Calculated properties

Crystal & Symmetry & Case & Theory & Result \\
\hline
SrCu4In2 & I4/mcm & - & DFT (r2SCAN) & principal EFG component V$_{zz}$ at the Sr site 7.92 ×10²¹ V/m²; Sr-site field-gradient asymmetry parameter 0.00; Sr quadrupolar coupling constant C$_Q$ (absolute value) 58.4 MHz; highest zero-field quadrupole resonance frequency of the Sr nuclei 9.73 MHz; principal EFG component V$_{zz}$ at the Cu site -2.78 ×10²¹ V/m²; Cu-site field-gradient asymmetry parameter 0.36 \\
Sc$_2$AuZn$_2$ & I4mm & - & DFT (r2SCAN) & energy width ΔE of the hyperbolic window 0.03 eV; mean imaginary part of the interband dielectric function from 800 to 2500 nm 29 \\
Na$_2$FeS$_2$ & Ibam & - & r2SCAN shifted to the HSE06 gap & computed absorption threshold measured from the band-gap energy 0.27 eV; photon energy at which the direct absorption coefficient reaches 10 μm⁻¹ 2.63 eV; α$_{direct}$ at λ = 589 nm 0.00 per μm; ideal solar cell efficiency η (thickness L = 0.5 μm, direct absorption) 12.6 % \\
NiInZrSe$_3$ & Cmcm & - & DFT (r2SCAN) & In quadrupolar coupling constant C$_Q$ (absolute value) 13.9 MHz; highest zero-field quadrupole resonance frequency of the In nuclei 2.12 MHz; principal EFG component V$_{zz}$ at the Zr site -1.93 ×10²¹ V/m²; Zr-site field-gradient asymmetry parameter 0.46; Zr quadrupolar coupling constant C$_Q$ (absolute value) 8.21 MHz; highest zero-field quadrupole resonance frequency of the Zr nuclei 2.37 MHz \\
SbTeAt & P3m1 & 121Sb Mössbauer spectrum & r2SCAN+rVV10 & Sb IS vs. InSb -6.86 mm/s; nuclear quadrupole coupling constant of antimony -0.34 mm/s; principal EFG component V$_{zz}$ at the Sb site 0.77 ×10²¹ V/m²; Sb-site field-gradient asymmetry parameter 0.00 \\
Hf$_3$FeN & Cmcm & - & DFT (r2SCAN) & plasma frequency 2.14 eV; Fermi velocity v$_F$ (rms) 2.20 ×10⁵ m/s; λ × ρ$_0$ 25.8 ×10⁻¹⁶ Ω m²; ħω_p,min 1.44 eV; largest principal plasma frequency 2.97 eV; resistivity × MFP along the best axis 14.2 ×10⁻¹⁶ Ω m² \\
BaMg3 & Cmcm & - & DFT (r2SCAN) & elastic constant C$_{44}$ 5.0 GPa; elastic constant C$_{55}$ 20.5 GPa; elastic constant C$_{66}$ 9.1 GPa \\
KLa$_2$AgS$_4$ & Cmcm & - & r2SCAN+rVV10 & computed minimum vertical gap between the valence and conduction bands 1.85 eV \\